Calculated properties

SrAuPdSi2 (I-4m2) / PBEsol / phonon-limited resistivity at 300 K: 20 μΩ cm
RuCo2Ni2 (R-3m), +1.6% biaxial strain in the (0001) plane / HISS / computed band gap: 0.0 eV